First-principles data

| Crystal | Case | Method | Remark | Core-level Zn 2p3/2 binding-energy shift (relative to the substrate's own line) [eV] |
|---|---|---|---|---|
| clean (10-10) surface of wurtzite ZnO | surface Zn atom (bonded to 2 O, and to 2 Cl of the adsorbate; 0.2 Å above the adsorbate-free surface's top heavy atom) beside the adsorbed product of the step MoO2Cl* → MoO2* + Cl* (earlier: MoO2Cl2 dissociates at its bond to Cl), θ = 0.75 nm⁻² | PBEsol ΔSCF on r2SCAN+rVV10 geometries | its lab check passed, but had no case like this; the product may have lower forms | 0.98 |
| bare a-InGaZnO4 surface | surface Zn atom (bonded to 3 O, and to F of the adsorbate; 1.5 Å below the adsorbate-free surface's top heavy atom) beside reacted HF (split into F (on In and Zn) and H (on O)), θ = 0.86 nm⁻² | HSE06 ΔSCF on r2SCAN+rVV10 geometries | its lab check passed, but had no case like this; one small patch, and a learned potential made the glass; other products may be lower | 0.81 |